Within LAK on r2SCAN geometries, an In atom (neighbours O at 2.06, 2.06, 2.08, 2.17 and 2.29 Å; nearest metal Zn at 3.28 Å; 4.36 Å from the defect) at an O vacancy (charge +1; the missing O was bonded to 2 In and 2 Zn; nearest metals Zn at 2.0 Å, In at 2.0 Å, In at 2.4 Å, Zn at 2.8 Å and In at 3.4 Å) in amorphous InGaZnO_x (In/Ga/Zn molar ratio 2/1/3) (remark: a learned potential made the glass; it may ionize in a larger cell; this form is never the stable one in HSE06) is found to have a s-like net spin within the atom's PAW radius of 0.002 electrons, a p-orbital spin population in the atom's PAW sphere of -0.001 electrons and a local d spin magnetization in the PAW sphere of 0.000 electrons.

Within r²SCAN, an In atom (neighbours O at 2.09, 2.15, 2.16 and 2.16 Å; nearest metal Zn at 2.91 Å; 1.85 Å from the defect) with the most spin in its sphere at an O vacancy (charge +1; the missing O was bonded to 3 In and 1 Zn; nearest metals In at 1.9 Å, Zn at 2.2 Å, In at 2.5 Å, In at 2.8 Å and In at 2.9 Å) in a-InGaZnO4 at a low density of 5.53 g/cm³ (remark: a learned potential made the glass; this form is never the stable one in HSE06) is found to have a s-like net spin within the atom's PAW radius of 0.076 electrons, a p-orbital spin population in the atom's PAW sphere of 0.058 electrons and a local d spin magnetization in the PAW sphere of 0.013 electrons.